{"compound": "Al alloyed with Sn (T = 900 K)", "method": "DFT (r2SCAN)", "free energy of segregation to grain boundaries [eV]": -0.706, "segregation energy at the deepest site [eV]": -0.892, "volume added per dissolved atom [Å³]": 11.1}
{"compound": "Al alloyed with Be (T = 600 K)", "method": "DFT (r2SCAN)", "free energy of segregation to grain boundaries [eV]": -0.354, "segregation energy at the deepest site [eV]": -0.645, "volume added per dissolved atom [Å³]": -6.40}